First-principles data

Within DD-PBE0, oxygen interstitial (O_i) in a-InGaZnO4 quenched at a rate of 270 K/ps (at a site where it rests at charge 0 as a peroxide ion, with O bonded to In at 2.17 Å, In at 2.23 Å, In at 2.24 Å, and O bonded to Ga at 1.90 Å, In at 2.25 Å) (remark: a learned potential made the glass; not checked against measurements, and a related check on crystals missed; a single hole may be bound too weakly; one site in one model; a lower form of another sort isn't counted) is found to have a (0/-) defect level below the bottom of the conduction band of 1.06 eV, a (-/2-) defect level below the bottom of the conduction band of 1.90 eV, a (0/-) defect level above the top of the valence band of 2.31 eV and a (-/2-) defect level above the top of the valence band of 1.47 eV.